DFT results

- tetragonal hafnium titanium bismuth antimonide Hf2Ti2BiSb [No. 107]: hybrid DFT (HSE06) density of states within about 0.2 eV of the Fermi level 0.475 states/eV per atom
- hexagonal titanium [No. 191], substitutional lead (14-fold site), substituted fraction x = 1/36: MACE-MPA-0 (machine-learned potential) substitution energy 0.0 eV
- trigonal Hf3Sn2S2Se8 [No. 164], neutral selenium vacancy (site 3 of 4), 45 atoms per supercell: r2SCAN+D3(BJ)-ATM (remark: doubtful: the moment doesn't fit the electron count, so bands are partly filled on this k-mesh) net spin moment of the cell 1.406 μB, largest spin moment on one atom 0.222 μB
- AlSi6CGe6 [P1], far pair: DFT-LDA (remark: doubtful: it includes the strain energy of another functional's geometry) interaction energy of the pair (negative for attraction) -0.091 eV
- tetragonal lithium gallate [No. 122], neutral oxygen vacancy, 32-atom host supercell, chemical potentials taken from the elemental phases: MACE-MPA-0+D3(BJ) (machine-learned potential) defect formation energy 4.8 eV
- In5Ga3Se5S3 [P3m1], neutral In vacancy (site 4 of 5), 48-atom cell: HSE06+D3(BJ) computed widest gap near the Fermi level 0.688 eV, computed gap between filled and empty levels 0.000 eV
- LaCu10In [Pmmm], Pt substituting for Cu (site 3 of 5), 1 in 20: hybrid DFT (HSE06) density of states within about 0.4 eV of the Fermi level 0.327 states/eV per atom
- monoclinic La5P4Sb [No. 12], neutral lanthanum vacancy (next to 6 P), 30 atoms per supercell: DFT (r2SCAN) density of states within about 0.4 eV of the Fermi level 0.535 states/eV per atom